DFT results

Within PBEsol, Ga substituting for Zr in ZrSiO4 (I41/amd) (1 in 6) (remark: doubtful) is found to have a total spin magnetic moment of the cell of 0.480 Bohr magnetons and a largest atomic spin magnetic moment of 0.031 Bohr magnetons.
Within PBEsol, SnHfSi2O7 (C2, No. 5) is found to have a B0 of 122 GPa.
A (001)-oriented surface of LaSbO4 (C2/c, No. 15) (8.2 Å thick film) was studied in r²SCAN+D4, where its electron affinity χ equals 3.2 eV.
I_Te (next to 3 Pd) in hafnium palladium telluride (HfPdTe4) (P-3m1, No. 164) (1 in every 16 substituted) was studied in r²SCAN+rVV10, where its length of lattice vector a equals 3.988 Å, its unit-cell parameter c equals 12.51 Å, its mean distance between the dopant and its 3 nearest neighbours equals 2.840 Å and its relative change in mean atomic volume equals 1.920 %.
Within HSE06, Pt2NiAg (R-3m) is found to have a D(E) averaged from about 0.2 eV below to about 0.2 eV above EF of 0.378 states/eV per atom, a spin polarisation in the vicinity of the Fermi level of -19.21 % and a largest atomic spin magnetic moment of 1.374 Bohr magnetons.
Within optB86b-vdW, CuAsSe2 (Pnma) is found to have a calculated Eg of 0.2 eV.
Within WC, a (110)-oriented surface of Zn2SeTe (I-42d, No. 122) (6.2 Å thick film) (remark: doubtful: it includes the strain energy of another functional's geometry) is found to have a surface formation energy of 0.5 J m-2.
Within PBEsol+SOC, HfAlC2 (P4/mmm) is found to have a D(E) averaged from about 0.4 eV below to about 0.4 eV above EF of 0.516 states/eV per atom.
Within r²SCAN+SOC, the (10-10) surface of Zr6Ga2Al (P-62m) (13.0 Å film) (remark: doubtful: it includes the strain energy of another functional's geometry) is found to have a surface formation energy of 1.9 J m-2.
Within r²SCAN, L12 AuCu3 is found to have a length of lattice vector a of 3.737 Å. In experiments on it, a = 3.747 Å (L1_2, ordered).
The (100) surface of Ni3In (I4/mmm) (7.5 Å film) was studied in vdW-DF-C09 (remark: doubtful: it includes the strain energy of another functional's geometry), where its surface formation energy equals 2.2 J m-2.
Within r²SCAN, a thin (110)-oriented layer of intermetallic Pt2Ag3 (approx. thickness: 9 Å, orientation: {210} (parent cubic basis), substitution: Cu for outermost Ag) is found to have a work function Φ of 4.9 eV.
Within HISS, terbium silver telluride (TbAgTe2) (P-421m, No. 113) (remark: not the ground state) is found to have a largest atomic spin magnetic moment of 6.024 Bohr magnetons.
Within LDA, a (100)-oriented surface of intermetallic Sr2AgAl (P21/m, No. 11) (11.9 Å thick film) (remark: doubtful: it includes the strain energy of another functional's geometry) is found to have a surface formation energy of 0.7 J m-2.
Within PET-MAD-S 1.6 (machine-learned potential), lead cadmium tin sulfide (PbCdSn2S4) (C2/m, No. 12) is found to have a volume of 24 Å³/atom.
P_S (next to 3 W) in WMoS2Te2 (P21/m, No. 11) (1 in every 8 substituted) was studied in optPBE-vdW, where its D(E) averaged from about 0.4 eV below to about 0.4 eV above EF equals 0.388 states/eV per atom.
A (001)-oriented surface of intermetallic Ag8Zn2Ga (C2/m, No. 12) (12.2 Å thick film) was studied in PBEsol, where its work function Φ equals 4.3 eV.
Within PBEsol, Zn_Co (next to 6 Co and 6 Ni) in intermetallic Co5Ni3 (I-4m2, No. 119) (1 in every 20 substituted) is found to have a length of lattice vector a of 3.480 Å, a unit-cell parameter c of 13.82 Å, a mean distance between the dopant and its 12 nearest neighbours of 2.490 Å and a relative change in mean atomic volume of 0.585 %.
Within r²SCAN, SrBi2HfO6 (R3) is found to have a volume of 16 Å³/atom.
Cu_Cd (site 3 of 3) in cadmium mercury telluride (CdHgTe2) (P3m1, No. 156) (1 in every 9 substituted) was studied in mBEEF (remark: doubtful: it includes the strain energy of another functional's geometry), where its ΔE_sub equals 1.2 eV.
Within r²SCAN, Ba substituting for Cs in Cs2ThCl6 (Fm-3m) (1 in 8) is found to have a ΔE_sub of 1.1 eV.
Within BEEF-vdW, the (11-20) surface of InAl2B2As5 (R3m) (7.6 Å film) is found to have a calculated Eg^dir of 1.056 eV.
A (100)-oriented surface of intermetallic SrScPt2Zn (I-4m2, No. 119) (10.4 Å thick film) was studied in OFR2 (remark: doubtful: it includes the strain energy of another functional's geometry), where its surface formation energy equals 1.1 J m-2.
Si_Ga in yttrium gallium telluride (Y2GaTe) (C2/c, No. 15) (1 in every 10 substituted) was studied in SOGGA, where its D(E) averaged from about 0.4 eV below to about 0.4 eV above EF equals 0.592 states/eV per atom.